Crystal & Case & Theory & Remark & Result \\
\hline
underdense amorphous InGaZnO$_{4}$ of density 4.75 g/cm³ & O atom (bonded to 2 In and 1 Ga; 2.93 Å from the defect) at interstitial H (charge +1; as a hydroxyl; nearest metals In at 2.5 Å, In at 2.6 Å, In at 2.7 Å, Zn at 2.9 Å and Ga at 3.2 Å) & r²SCAN & such values missed their lab check; a learned potential made the glass & quadrupole coupling C_Q of ¹⁷O 5.24 MHz; field-gradient asymmetry η 0.38 \\
amorphous In-Ga-Zn oxide (In:Ga:Zn = 1:1:2) & O atom (bonded to 1 In, 1 Ga and 2 Zn; 3.82 Å from the defect) at an O vacancy (charge 0; the missing O was bonded to 1 In and 3 Zn; nearest metals In at 1.6 Å, Zn at 1.8 Å, Zn at 2.3 Å, Zn at 2.4 Å and Ga at 3.6 Å) & HSE06 on r2SCAN geometries & such values missed their lab check; a learned potential made the glass & quadrupole coupling C_Q of ¹⁷O 2.17 MHz \\
amorphous In-Ga-Zn-O (In:Ga:Zn = 4:1:1) & O atom (bonded to 3 In and 1 Ga; 3.89 Å from the defect) at interstitial H (charge -1; as a hydroxyl; nearest metals Zn at 2.3 Å, In at 2.5 Å, In at 2.6 Å, In at 2.6 Å and In at 2.8 Å) & HSE06 on r2SCAN geometries & such values missed their lab check; a learned potential made the glass; it may ionize in a larger cell; metals trap two of the electrons, and in HSE06 such forms are almost never as stable as charge +1 & quadrupole coupling C_Q of ¹⁷O 3.23 MHz \\
indium gallium oxide (amorphous, 3 In per 1 Ga) & O atom (bonded to 3 In at 2.04 to 2.21 Å), defect-free, quenched sample 1 & HSE06 on r2SCAN geometries & such values missed their lab check; a learned potential made the glass & quadrupole coupling C_Q of ¹⁷O -1.97 MHz \\
amorphous In-Ga oxide (In:Ga = 2:1) & O atom (bonded to 2 In and 2 Ga; 2.65 Å from the defect) at an O vacancy (charge +2; the missing O was bonded to 2 In and 1 Ga; nearest metals Ga at 1.8 Å, In at 2.5 Å, In at 2.6 Å, In at 2.9 Å and In at 3.4 Å) & LAK on r2SCAN geometries & such values missed their lab check; a learned potential made the glass; includes a lasting rearrangement of the glass & quadrupole coupling C_Q of ¹⁷O 3.89 MHz \\
indium zinc oxide (amorphous, 2 In per 1 Zn) & O atom (bonded to 2 In and 2 Zn; 2.51 Å from the defect) at an O vacancy holding one H (charge +1; as H on metal; the missing O was bonded to 3 In and 1 Zn; nearest metals Zn at 1.8 Å, In at 2.1 Å, In at 2.3 Å, In at 2.6 Å and In at 3.4 Å) & HSE06 on r2SCAN geometries & such values missed their lab check; a learned potential made the glass & quadrupole coupling C_Q of ¹⁷O 3.43 MHz \\
amorphous In-Ga-Zn-O (In:Ga:Zn = 4:2:3) & O atom (bonded to 2 In and 1 Zn; to 3 In and 1 Zn without the defect; 2.50 Å from the defect) at interstitial H (charge +1; as a hydroxyl; nearest metals Zn at 2.3 Å, Zn at 2.6 Å, Zn at 2.7 Å, In at 2.8 Å and In at 2.8 Å) & LAK on r2SCAN geometries & such values missed their lab check; a learned potential made the glass & quadrupole coupling C_Q of ¹⁷O -1.81 MHz \\
amorphous In-Ga-Zn-O (In:Ga:Zn = 1:3:2) & O atom (bonded to 2 In and 2 Ga; 2.73 Å from the defect) at interstitial H (charge +1; as a hydroxyl; nearest metals Ga at 2.4 Å, Zn at 2.6 Å, In at 2.6 Å, Ga at 2.7 Å and Zn at 2.9 Å) & LAK on r2SCAN geometries & such values missed their lab check; a learned potential made the glass & quadrupole coupling C_Q of ¹⁷O 3.90 MHz \\
amorphous In-Ga-Zn-O (In:Ga:Zn = 1:3:6) & O atom (bonded to 1 In, 1 Ga and 2 Zn; 3.84 Å from the defect) at interstitial H (charge -1; as a hydroxyl; nearest metals Zn at 2.5 Å, Zn at 2.6 Å, Zn at 2.7 Å, Ga at 2.8 Å and Ga at 2.8 Å) & LAK on r2SCAN geometries & such values missed their lab check; a learned potential made the glass; metals trap two of the electrons, and in HSE06 such forms are almost never as stable as charge +1; the sign means little, as η is near 1 & quadrupole coupling C_Q of ¹⁷O -3.29 MHz \\
amorphous In-Ga-Zn-O (In:Ga:Zn = 3:1:1) & O atom (bonded to 2 In and 2 Zn; 2.67 Å from the defect) at an O vacancy (charge 0; the missing O was bonded to 2 In and 1 Zn; nearest metals In at 1.7 Å, Zn at 1.8 Å, In at 1.9 Å, In at 3.3 Å and Zn at 3.3 Å) & r²SCAN & such values missed their lab check; a learned potential made the glass; it may ionize in a larger cell; includes a lasting rearrangement of the glass & quadrupole coupling C_Q of ¹⁷O -2.53 MHz; field-gradient asymmetry η 0.78 \\
amorphous In-Ga oxide (In:Ga = 1:5) & O atom (bonded to 2 In and 1 Ga at 1.81 to 2.08 Å), defect-free, quenched sample 1 & r²SCAN & such values missed their lab check; a learned potential made the glass & quadrupole coupling C_Q of ¹⁷O 4.91 MHz; field-gradient asymmetry η 0.58 \\
indium gallium oxide (amorphous, 1 In per 1 Ga) & O atom (bonded to 2 In and 2 Ga; 3.55 Å from the defect) at interstitial H (charge +1; as a hydroxyl; nearest metals In at 2.6 Å, In at 2.7 Å, Ga at 2.8 Å, In at 2.8 Å and Ga at 2.9 Å) & r²SCAN & such values missed their lab check; a learned potential made the glass & quadrupole coupling C_Q of ¹⁷O 3.02 MHz; field-gradient asymmetry η 0.89 \\
amorphous Ga-Zn oxide (Ga:Zn = 1:1) & O atom (bonded to 1 Ga and 3 Zn; 3.09 Å from the defect) at an O vacancy (charge 0; the missing O was bonded to 1 Ga and 3 Zn; nearest metals Zn at 1.5 Å, Ga at 1.7 Å, Zn at 1.8 Å, Zn at 2.5 Å and Ga at 3.3 Å) & LAK on r2SCAN geometries & such values missed their lab check; a learned potential made the glass & quadrupole coupling C_Q of ¹⁷O -2.33 MHz \\
indium zinc oxide (amorphous, 5 In per 1 Zn) & O atom (bonded to 4 In at 2.12 to 2.23 Å), defect-free, quenched sample 1 & LAK on r2SCAN geometries & such values missed their lab check; a learned potential made the glass & quadrupole coupling C_Q of ¹⁷O 1.17 MHz \\
amorphous In-Ga-Zn-O (In:Ga:Zn = 3:1:2) & O atom (bonded to 3 In and 1 Zn at 1.95 to 2.25 Å), defect-free, quenched sample 2 & r2SCAN with semicore states & such values missed their lab check; a learned potential made the glass & quadrupole coupling C_Q of ¹⁷O -1.85 MHz \\
amorphous In-Ga-Zn-O (In:Ga:Zn = 1:1:4) & O atom (bonded to 1 In and 3 Zn; 2.77 Å from the defect) at an O vacancy holding one H (charge +1; as H on metal; the missing O was bonded to 1 Ga and 3 Zn; nearest metals Ga at 1.7 Å, Zn at 1.9 Å, Zn at 2.5 Å, Zn at 2.6 Å and Zn at 3.2 Å) & r²SCAN & such values missed their lab check; a learned potential made the glass; includes a lasting rearrangement of the glass & quadrupole coupling C_Q of ¹⁷O -2.62 MHz; field-gradient asymmetry η 0.64 \\
amorphous In-Ga-Zn-O (In:Ga:Zn = 2:1:2) & O atom (bonded to 2 In and 1 Zn; to 2 In and 2 Zn without the defect; 3.66 Å from the defect) at interstitial H (charge +1; as a hydroxyl; nearest metals In at 2.5 Å, Zn at 2.7 Å, In at 2.8 Å, Ga at 2.9 Å and In at 3.1 Å) & r²SCAN & such values missed their lab check; a learned potential made the glass & quadrupole coupling C_Q of ¹⁷O 4.87 MHz; field-gradient asymmetry η 0.34 \\
amorphous In-Ga-Zn-O (In:Ga:Zn = 3:2:1) & O atom (bonded to 1 In, 1 Ga and 1 Zn; 3.62 Å from the defect) at an O vacancy holding two H (charge 0; as two H on metals; the missing O was bonded to 2 In and 1 Zn; nearest metals In at 2.0 Å, Zn at 2.3 Å, In at 2.4 Å, Ga at 2.8 Å and Ga at 3.4 Å) & r²SCAN & such values missed their lab check; a learned potential made the glass & quadrupole coupling C_Q of ¹⁷O 3.53 MHz; field-gradient asymmetry η 0.89 \\